Calculated properties

According to rev-vdW-DF2, the loss of one Cl atom from adsorbed MoCl4 to the Mo(110) surface, leaving MoCl3* and Cl*, at an aluminum precoverage of 14.3 atoms per nm² (A = 1.12 nm²) (remark: further bonds break past the saddle) has a Mo-Cl distance in the transition state (breaking bond) of 3.57 Å, a magnitude of the transition state's imaginary frequency (rigid slab) of 56 cm-1, a net Bader charge on the adsorbate in the transition state of -3.40 e and a zero-point correction to the forward barrier of -0.02 eV.